First-principles data

Zr2FeNi3 (space group R-3m)
functional: DFT-r2SCAN
formation energy: -0.30 eV per atom

RbPrHgSe3 (space group Cmcm)
functional: r²SCAN+rVV10
hole mass (along a): 0.43 m_e
hole mass (along b): 1.6 m_e
hole mass (along c): 2.1 m_e

Cs2InTiCl6 (space group Immm)
functional: r²SCAN+U+rVV10
electron mass (along a): 2.8 m_e

MoTa₂Ti (space group Immm)
functional: DFT-r2SCAN
remark: metallic, and in good metals electrons carry most of the heat
bulk over shear modulus: 2.54
longitudinal sound speed: 4.81 km/s
transverse sound speed: 2.44 km/s
mean sound speed: 2.74 km/s
Debye temperature: 317 K
minimum lattice thermal conductivity: 0.81 W/(m K)

PuKCsCl₆ (space group Cc)
functional: r²SCAN+U
energy above hull: 13 meV/atom
density: 3.59 g/cm³

Zn₅Pt₂Ca (space group Immm)
functional: DFT-r2SCAN
unscreened plasma energy of free electrons: 5.84 eV
least unscreened plasma energy over polarisations: 5.72 eV
lowest plasmon: 11.03 eV
plasmonic quality −ε1/ε2 at 633 nm: 0.77
sunlight absorbed by an opaque piece: 26 %
daylight through a 10 nm film: 26 %

Sn₂Zn₂Ca (space group P2₁/m)
functional: DFT-r2SCAN
mean Bader charge (Ca): 1.43 e
mean Bader charge (Zn): -0.15 e
mean Bader charge (Sn): -0.56 e

MnAg₃Cl₈ (space group C2/m)
functional: r²SCAN+U+rVV10
nearest neighbours (Ag–Cl): 2.45 Å
nearest neighbours (Mn–Cl): 2.49 Å

La6SnS4 (space group Cmcm)
functional: r²SCAN+rVV10
resistivity times mean free path along worst axis: 45.1 ×10⁻¹⁶ Ω m²
spin polarisation of current: -21 %

IrB (space group Cmcm)
functional: DFT-r2SCAN
states at the Fermi level: 0.11 per eV per atom

NaMoTeO6 (space group P-31c)
functional: DFT-r2SCAN
distance to the next valence band of its spin: 0.00 eV

Ir₃CoZr₂Si₄ (space group P4̄m2)
functional: DFT-r2SCAN
states at the Fermi level per eV per atom of its element (Zr 4d): 0.77
states at the Fermi level per eV per atom of its element (Co 3d): 0.50
states at the Fermi level per eV per atom of its element (Ir 5d): 0.34
states at the Fermi level per eV per atom of its element (Si 3p): 0.21

AgBiP2O7 (space group P21/c)
functional: DFT-HSE06
theoretical least direct gap: 4.78 eV
theoretical band gap with spin-orbit coupling: 4.05 eV
theoretical least direct gap with spin-orbit coupling: 4.05 eV

Ir₂LaGe (space group I4₁/amd)
functional: DFT-r2SCAN
states at the Fermi level per eV per atom of its element (La 5d): 0.26
states at the Fermi level per eV per atom of its element (La 4f): 0.053
states at the Fermi level per eV per atom of its element (Ir 5d): 0.26
states at the Fermi level per eV per atom of its element (Ge 4s): 0.045
states at the Fermi level per eV per atom of its element (Ge 4p): 0.15

Au₆MgSc₂ (space group C2/m)
functional: DFT-r2SCAN
permittivity at 633 nm (ε1): 1.2
permittivity at 633 nm (ε2): 16

ilmenite TiCdO₃
functional: DFT-r2SCAN
electron mass (in the ab plane): 3.8 m_e
electron mass (along c): 1.3 m_e